We ran r2SCAN+rVV10 on polar orthorhombic (Pca2_1) HfO$_2$, Al on 3.12% of cation sites, Gd on 3.12% of cation sites, compensating O vacancies on 1.56% of O sites (stress-free, one quasi-random Hf30AlGdO63 cell, uniform polarization reversal with oxygen crossing the cation planes, through Pbcm) (remark: this method missed its lab check; real films switch at far lower fields) and found that its intrinsic coercive field for forward switching, from the steepest slope of the energy path is 15.5 MV/cm and its intrinsic coercive field from the maximum slope of the switching path, backward is 15.2 MV/cm.
When an O atom (neighbours In at 2.07 Å (which has 5 O), In at 2.17 Å (6 O), In at 2.24 Å (6 O); 2.66 Å from the defect) at an O vacancy (charge +2; the missing O was bonded to 4 In; nearest metals In at 2.1 Å, In at 2.2 Å, In at 2.3 Å, In at 2.7 Å and In at 3.5 Å) in amorphous In$_2$O$_3$ is calculated with r2SCAN with a full core hole (remark: such values missed their lab check; a learned potential made the glass; the structure isn't a minimum in HSE06; includes a lasting rearrangement of the glass), the change in oxygen K-edge X-ray absorption onset energy from that of the same atom without the defect is -0.55 eV and the defect-induced shift of the same atom's O K-edge absorption centroid is -0.07 eV.
When the reaction O-H* + HfCl4 → O-HfCl3* + HCl at a full inhibitor layer of butanal (bound by butanal + H* → C4H9O*; 3.0 per nm²), less one molecule per cell, on hydroxylated monoclinic ZrO$_2$($\bar{1}$11) facet bearing 4.5 bridging OH groups per square nanometer (1.33 nm² cell) is calculated with r2SCAN+rVV10 (remark: not checked against measurements), the ΔE$_r$ for non-interacting reactants going to non-interacting products is -1.49 eV.
We ran r2SCAN+rVV10 on the etch step CHF3(g) → CHF2 (on 1 N) + F (on 1 Si), with the surface's N-Si parted (CHF3 breaking its C-F bond) on clean (10$\bar{1}$0) face of beta-Si$_3$N$_4$ (1.32 nm² cell) (remark: not checked against measurements; no saddle was found; the barrier from the intact adsorbed state is unknown) and found that its activation energy E$_a$ referenced to the path's starting point is 0.00 eV.